Computed values

r2SCAN+rVV10 predicts that Al1 Cs6 Sb3 (P2<sub>1</sub>/m) has a Cs-projected mean phonon frequency of 53 cm⁻¹, an Al-projected mean phonon frequency of 244 cm⁻¹ and a Sb-projected mean phonon frequency of 80 cm⁻¹.
r2SCAN+rVV10 predicts that Ba8Te4Se3S (R-3m) has a Ba-projected mean phonon frequency of 84 cm⁻¹, a Te-projected mean phonon frequency of 86 cm⁻¹, a Se-projected mean phonon frequency of 106 cm⁻¹ and a S-projected mean phonon frequency of 154 cm⁻¹.
r2SCAN+U predicts that Co1 Ir1 O6 Sr3 (C2/c) has a Sr-projected mean phonon frequency of 147 cm⁻¹, a Co-projected mean phonon frequency of 167 cm⁻¹, an Ir-projected mean phonon frequency of 190 cm⁻¹ and an O-projected mean phonon frequency of 391 cm⁻¹.
DFT (r2SCAN) gives O6 Sb1 Sc1 Zn2 (R3) a Zn-projected mean phonon frequency of 169 cm⁻¹, a Sc-projected mean phonon frequency of 281 cm⁻¹, a Sb-projected mean phonon frequency of 243 cm⁻¹ and an O-projected mean phonon frequency of 446 cm⁻¹.
r2SCAN+U+rVV10 gives alpha-cobalt iodide (P-3m1) a Co-projected mean phonon frequency of 132 cm⁻¹ and an I-projected mean phonon frequency of 87 cm⁻¹.
DFT (r2SCAN) predicts that Eu1 Ge3 Pt1 (I4mm) has a Eu-projected mean phonon frequency of 78 cm⁻¹, a Pt-projected mean phonon frequency of 110 cm⁻¹ and a Ge-projected mean phonon frequency of 156 cm⁻¹.
r2SCAN+U+rVV10 predicts that Ni(H<sub>2</sub>PO<sub>4</sub>)<sub>2</sub>·2H<sub>2</sub>O (P2<sub>1</sub>/c) has a Ni-projected mean phonon frequency of 211 cm⁻¹, a H-projected mean phonon frequency of 1642 cm⁻¹, a P-projected mean phonon frequency of 635 cm⁻¹ and an O-projected mean phonon frequency of 499 cm⁻¹.
DFT (r2SCAN) gives BiCuOTe (P4/nmm) a Bi-projected mean phonon frequency of 79 cm⁻¹, a Cu-projected mean phonon frequency of 98 cm⁻¹, an O-projected mean phonon frequency of 314 cm⁻¹ and a Te-projected mean phonon frequency of 102 cm⁻¹.